Simulation summary

At the optB88-vdW//rev-vdW-DF2 level, the reaction HF* → F* + H* on Si-terminated HfSi(210) (axes b < c < a) (remark: not checked against measurements) shows a reaction energy (each species adsorbed separately) of -1.45 eV.
According to r2SCAN meta-GGA, an O atom (neighbours In at 2.14 Å (which has 6 O), In at 2.17 Å (5 O), In at 2.20 Å (6 O), Zn at 2.38 Å (5 O); 2.68 Å from the defect) at interstitial H (charge -1; as H on metal; nearest metals Zn at 1.7 Å, In at 1.9 Å, Zn at 2.6 Å, In at 3.2 Å and In at 3.3 Å) in amorphous multicomponent oxide with In, Ga and Zn cations in a mole ratio of 5:1:3 (remark: such values missed their lab check; a learned potential made the glass; usually not the lowest form at this charge; includes a lasting rearrangement of the glass) has a quadrupole coupling C_Q of ¹⁷O of 3.86 MHz and a field-gradient asymmetry η of 0.52.
At the r2SCAN+rVV10 level, the etch step CF4(g) → CF3 (on 1 Au) + F (on 3 Au) (CF4 breaking its C-F bond) on clean Au(111) (1.16 nm² supercell) shows a zero-point correction to the activation barrier (from the adsorbed state) of -0.11 eV, a zero-point correction to the transition-state energy (relative to the separated reactants) of -0.11 eV, a zero-point correction to the adsorption energy before reaction of 0.01 eV and a zero-point correction to the reaction energy (from the separated reactants to the product) of -0.07 eV.
At the r2SCAN+rVV10//rev-vdW-DF2 level, decomposition of adsorbed CH3OH to adsorbed CH3 and adsorbed OH on Rh(111) with 11.9 preadsorbed O atoms per nm² (supercell area of 1.01 nm²) (remark: the same calculation in rev-vdW-DF2 missed its lab check on clean surfaces' barriers; the slab's lower magnetic state isn't used) shows an activation barrier from the adsorbed reactant of 2.60 eV, a reverse activation barrier from the separately adsorbed products of 1.68 eV, an energy of the transition state relative to the gas-phase reactant of 1.57 eV and an energy of the transition state less that on the clean surface, both relative to the gas of 0.47 eV.
At the r2SCAN on HSE06 geometries level, a Hf–Ca defect pair (Hf_Al–Ca_Al) in w-AlN (charge -1, spin 1/2, about C1 symmetry, nucleus: Al with 4 N at 1.87 to 1.90 Å, 5.33 Å from the atom with the most spin) shows a quadrupole coupling eQVzz/h of ²⁷Al of 2.20 MHz and a net spin on the atom (in its Voronoi cell) of 0.009 electrons.
At the HSE06 on r2SCAN geometries level, an In atom (neighbours O at 2.10, 2.10, 2.22, 2.34 and 2.43 Å; H at 1.82 Å; nearest metal In at 3.23 Å; 1.82 Å from the defect) at interstitial H (charge -1; as H on metal; nearest metals In at 1.8 Å, In at 1.9 Å, Ga at 2.8 Å, In at 3.1 Å and In at 3.4 Å) in amorphous In-Ga mixed oxide with a molar In-to-Ga ratio of 3:1 (remark: such values missed their lab check, which had only other elements; a learned potential made the glass; usually not the lowest form at this charge) shows a quadrupole coupling C_Q of ¹¹⁵In of -294 MHz and a field-gradient asymmetry η of 0.82.
At the HSE06 (partly with r2SCAN force constants) + T-matrix and Boltzmann transport level, a substitutional Ta impurity at the Ga site (Ta_Ga) in ZB AsGa (charge state +1, 1 unpaired electron, free-carrier scattering neglected, defect concentration 1 × 10²⁰ cm⁻³, T = 300 K, RTA) (remark: the same calculation in r2SCAN missed its lab check on dopants that give free carriers; the defect's scattering is probably a little low; leaves out scattering by the defect's spin or reorientation; from a small supercell, whose images affect the defect strongly; rough, as its distortion may be an artifact of one k-point; the force constants are rough) shows a phonon frequency (below which 50% of the heat is carried) of 1.5 THz and a phonon mean free path (below which 50% of the heat is carried) of 100 nm.
At the ωB97X-D3(BJ) level, the transition state for the gas-phase ligand-exchange reaction Mo(CH3)Cl4 + Al(CH3)3 → Mo(CH3)2Cl3 + Al(CH3)2Cl (doublet (S = 1/2) path, step 2 of 2) shows a Al-Cl distance (bond that the reaction forms) of 2.13 Å and a Al-Cl Mayer bond order (bond that the reaction forms) of 1.05.
According to HSE06 hybrid DFT, Pt on Al's site in alpha-Al2O3 (space group R-3c) (charge 0, spin 1/2, about C1 symmetry, nucleus: Pt with 6 O at 2.00 to 2.19 Å, part of the defect and with the most spin) (remark: transition-metal guests' couplings missed their lab check; much of the isotropic part may be the PAW potential's error; the orbital term is left out, and may be large) has an isotropic ¹⁹⁵Pt hyperfine coupling a of -618 MHz.
According to r2SCAN+rVV10, polar orthorhombic (Pca21) ZrO2 with Ca on 6.25% of the cation sites and Mo on 6.25% of the cation sites (stress-free, one quasi-random Zr28Ca2Mo2O64 cell, single domain, axis 1 the long one and 3 along the polarization as counted from fluorite) (remark: not checked against measurements) has an elastic constant C11 of 311 GPa, an elastic constant C22 of 350 GPa, an elastic constant C33 of 346 GPa, an elastic constant C23 of 111 GPa, an elastic constant C13 of 89 GPa and an elastic constant C12 of 114 GPa.
According to harmonic transition-state theory on optB88-vdW//rev-vdW-DF2, the reaction MoH2(cyclo[CCHCHCHCH])(Cp)* → MoH2(Cp)* + cyclo[CCHCHCHCH]* on Mo(321) (remark: the same calculation in rev-vdW-DF2 missed its lab check on barriers; an adsorbate's ring lies on the surface, and has nearly left its metal) has a log10 of the forward rate constant in s⁻¹ (200 °C) of 8.5, a log10 of the forward rate constant in s⁻¹ (300 °C) of 9.3 and a log10 of the forward rate constant in s⁻¹ (400 °C) of 9.9.
At the B3LYP-D4/C-PCM level, TS1 for HF cleavage of the Si-N bond in SiF3-NHSiF3, a Si3N4 cluster model, in the presence of H3O⁺ in water (3 further explicit waters, etchant at 1 mol/L, its parts already together, associative path; at this point: Si-F forms and H transfer) shows a Si-N distance (bond to the leaving group) of 1.691 Å, a magnitude of the imaginary frequency of 80 cm-1, a Si-F distance (forming bond) of 2.568 Å and an angle between the forming bond and the bond to the leaving group of 78 degrees.
At the r2SCAN+rVV10 level, the etch step *GaF2 + HF(g) → *GaF2-F + H (on 1 N) (HF splitting its H-F bond) on GaN(0001), with three F for every four top Ga atoms (1.05 nm² cell) (remark: not checked against measurements; other bonds change too; the polar slab has an unscreened field; the product isn't quite the equation's) shows a reverse barrier of 0.63 eV.
At the ωB97M-V//r2SCAN+rVV10 level, SiMe3Cl adsorbed on bare diamond(100), with symmetric dimers (2×1) (adsorbed as the whole molecule, 0.99 per square nanometre) (remark: the same calculation in r2SCAN+rVV10 missed its lab check; at best metastable, as a reacted form is lower in r2SCAN+rVV10) shows an adsorption energy (negative if bound) of -0.56 eV.
At the DFT (PBEsol) level, interstitial In in ZrSiO4 (space group I41/amd) (in the lowest form on its migration path) (remark: a rival form or path lies close; not checked against measurements) shows a lowest principal value of the elastic dipole (positive if it expands the crystal) (charge +3, Fermi level at the valence band top) of 18.3 eV, a middle principal value of the elastic dipole (positive if it expands the crystal) (charge +3, Fermi level at the valence band top) of 22.3 eV and a highest principal value of the elastic dipole (positive if it expands the crystal) (charge +3, Fermi level at the valence band top) of 33.9 eV.
According to r2SCAN-D4/SMD//B3LYP-D4, the OH⁻-mediated cleavage of the Si–N bond in the Si-rich SiN_x cluster Si(SiH3)2(NH2)–NHSiH3 in aqueous solution (extra explicit waters: 3, etchant: 1 M, mechanism: associative) (remark: this method missed its lab check) has a Gibbs energy of the third intermediate relative to the separated reactants (adduct, 25 °C) of 11.4 kJ/mol, a Gibbs energy of the fourth intermediate relative to the separated reactants (adduct, 25 °C) of 34.1 kJ/mol, a Gibbs energy of the fifth transition state relative to the separated reactants (2 Si-N bonds break and H transfer, 25 °C) of 35.3 kJ/mol and a Gibbs energy of the product complex relative to the separated reactants (25 °C) of -34.2 kJ/mol.
According to r2SCAN meta-GGA, an O atom (bonded to 3 In and 1 Zn; 2.67 Å from the defect) at an O vacancy (charge 0; the missing O was bonded to 3 In and 1 Zn; nearest metals In at 1.8 Å, In at 2.1 Å, Zn at 2.4 Å, In at 2.4 Å and Ga at 2.9 Å) in amorphous multicomponent oxide with In, Ga and Zn cations in a mole ratio of 3:1:1 (remark: such values missed their lab check; a learned potential made the glass) has a quadrupole coupling C_Q of ¹⁷O of 1.68 MHz and a field-gradient asymmetry η of 0.32.
According to HSE06+D3(BJ), interstitial H near the interface of amorphous Al2O3 on SnO(001) (0.0 Å into SnO from interface 1, bonded to 1 O in charge state +1 and to 1 Sn in charge state -1) (remark: one site in one model; one charge is only metastable; includes a wider rearrangement of the stack; the H stays a proton, with its electrons on the stack's own atoms; this method missed its lab check) has a vertical level above valence band of SnO (charge 0 to +1) of 0.48 eV, a relaxation energy after the vertical transition (charge 0 to +1) of 0.24 eV and a mass-weighted displacement ΔQ between the charge states (+1/0) of 5.0 amu^½ Å.
According to rev-vdW-DF2, SiH2CH3* on Ni/Si-terminated NiSi(111) bearing 1.3 pre-adsorbed N,N′-diisopropylacetamidinate (iPr-amd) ligands per nm² (1.54 nm² cell, iPr-amd: N,N'-diisopropylacetamidinate) (remark: this method missed its lab check on clean surfaces) has a formation energy (against CH4(g), SiH4(g) and H2(g)) of -0.57 eV.
According to r2SCAN+rVV10, the reaction Si-C + HBr → Si-Br + H-C of one molecule with one Si-C bond in amorphous SiOCN containing 11 atomic percent hydrogen (modeled as Si40O40N18C10H14) (before reaction, with the molecule sitting by one 1.84 Å bond taken as typical, where the attacked silicon bonds to 1 O and 3 C and the departing carbon to 2 H and 2 Si, making angles of 105°, 109° and 114° with the bond) (remark: the glass is a bond-switching model) has a distance from the attacked Si to the leaving C of 1.84 Å, a distance from the attacked Si to the molecule's Br of 5.43 Å, a distance from the molecule's Br to the transferred H of 1.44 Å and a distance from the leaving C to the transferred H of 5.79 Å.
At the PBE0-D3(BJ)//ωB97X-D3(BJ) level, the dissociation of an isolated MgCl(NiPr2) molecule into Mg(NiPr2) and Cl⁻ upon capture of a free electron (remark: not checked against measurements) shows a thermochemical threshold energy at 0 K of 1.30 eV.
According to PBEsol ΔSCF on HSE06 geometries, a Si atom (bonded to 4 C at 1.87 to 1.92 Å; 2.9 Å from the defect's centre; 3.2 Å into the 4H-SiC from the interface at the Si face (0001) of 4H-SiC) at a regular C-C bond with added O (charge 0; 0.5 Å into the 4H-SiC from the interface at the Si face (0001) of 4H-SiC) in a stack of polar-face SiO2/4H-SiC interface model 4 (remark: atoms' shifts narrowly missed their lab check; one small model of the interface; a bond of the stack has broken; the named bond stays whole, and another breaks; the frozen core made Si's shifts 12% too large in test molecules) has a core-level Si 2p binding-energy shift (relative to the mean line inside the 4H-SiC without the defect) of 0.01 eV, an initial-state part of the Si 2p shift (relative to the mean line inside the 4H-SiC without the defect) of -0.03 eV and a final-state (screening) part of the Si 2p shift (relative to the mean line inside the 4H-SiC without the defect) of 0.04 eV.
According to RPBE, a tantalum adatom on osmium (0001) (remark: the same calculation in r2SCAN+rVV10 missed its lab check on barriers) has a hopping diffusion barrier in the easiest direction of 0.561 eV.
At the r2SCAN meta-GGA level, Zn2SnO4 (P4122) with Ce/(Ce+Zn) = 3.12% (7.7×10²⁰ cm⁻³) (neutral dopant in a periodic supercell, site coordinated by 4 O, undoped r2SCAN lattice parameters, without SOC) (remark: not checked against measurements; the relaxation didn't fully converge) shows a magnetic moment per dopant of 0.95 μB, a magnetic moment on Ce of 0.85 μB and a magnetic moment on Ce's neighbors of -0.03 μB.
At the DFT-LDA level, a bilayer of GaSe-type Ga2SeTe (Se-Ga-Ga-Te from the bottom) on ZrSe2 in AbC AccA stacking (sites lettered from the bottom, anions in capitals, strained to a common lattice) (remark: not checked against measurements; rough, as the gap is nearly or fully closed) shows a valence band maximum relative to the vacuum above of -4.881 eV and a conduction band minimum relative to the vacuum above of -4.866 eV.
According to rev-vdW-DF2, an ordered monolayer of the phosphonic acid C10H6F17O3P (R-PO(OH)2 → RPO3H* + H*, R = 1H,1H,2H,2H-perfluorodecyl, H* on a surface anion) on bare MgO(100) (3.25 molecules per nm², 2 per cell) (remark: this kind of calculation missed its lab check; such changes were mostly too negative) has a change in work function on coating (the step in the vacuum level, with no band bending) of 2.61 eV.
At the RPBE//r2SCAN+rVV10 level, the reaction N-H* + GeH4 → N-GeH3* + H2 (first ligand exchange) on β-Si3N4(0001) functionalized with 6.0 NH2 and 6.0 NH per square nanometer (cell area 1.50 nm²) (remark: r2SCAN+rVV10 missed its lab check on barriers) shows an activation barrier (from the adsorbed state) of 2.09 eV, a transition-state energy (relative to the separated reactants) of 2.28 eV, a reverse barrier (from the adsorbed products) of 1.87 eV and an overall barrier (largest rise from any state to a later one, desorption included) of 2.28 eV.
At the DFT (PBEsol) level, the band of the Si-O stretch of O bonded to Ga and Si (one mode per cell) at the reacting site before the step O-Si(SiCl3)Cl2* + H2O → O-Si(SiCl3)Cl(OH)* + HCl (earlier: Si2Cl6 binds at O-H and loses Cl as HCl; SiCl3 = trichlorosilyl) on a-InGaZnO4 (6.9 OH/nm²) (1.2 nm² surface cell) (remark: such values missed their lab check in r2SCAN+rVV10; one small patch, and a learned potential made the glass) shows a harmonic wavenumber of 1043 cm-1.
At the PBEsol + Landauer transport level, Ta_Al substitutional defect at the θ-CuAl2 (211) twin interface (2.71 at/nm² of solute) (remark: the same calculation in r2SCAN missed its lab check on pure metals' clean boundaries; may include another fault beside the boundary; the solute changed the boundary's structure; may not be converged) shows a specific resistance added to the clean boundary's of 0.291 fΩ m², a specific resistance of 1.16 fΩ m², a mean electron reflection probability of 53.3 % and a Landauer conductance per area of 0.4606 ×10¹⁵ S/m².
According to rev-vdW-DF2, SiH3Cl adsorbed on the silicon-terminated (112) face of tetragonal WSi2 already covered with 12.9 oxygen atoms per square nanometer (supercell area of 1.24 nm²) (remark: the surface itself rearranges; it may split as it lands; may include a further rebuilding of the surface) has a shortest bond from adsorbate Cl to surface Si of 2.71 Å, a longest Si-H bond length within the adsorbate of 1.49 Å and a Si-Cl bond length within the adsorbate of 2.12 Å.
At the transition-state theory with Eckart tunneling on ωB97M-V//ωB97X-D3(BJ) level, the gas-phase protolysis WH2Cp2 + CH3SH → WH2(CH3S)Cp + CpH (remark: this method missed its lab check on rates; part of the path wasn't followed, so the barrier may be higher) shows a log10 of the rate constant in cm³ molecule⁻¹ s⁻¹ (100 °C, high-pressure limit) of -36.1, a log10 of the rate constant in cm³ molecule⁻¹ s⁻¹ (200 °C, high-pressure limit) of -31.6, a log10 of the rate constant in cm³ molecule⁻¹ s⁻¹ (300 °C, high-pressure limit) of -28.6 and a log10 of the rate constant in cm³ molecule⁻¹ s⁻¹ (400 °C, high-pressure limit) of -26.5.
According to r2SCAN meta-GGA, diffusion of the pair of substitutional P and a vacancy on Al sites along the Σ5 (310)[001] symmetric tilt grain boundary in CsCl-type RhAl (remark: not checked against measurements) has a migration barrier (along [001]) of 1.63 eV.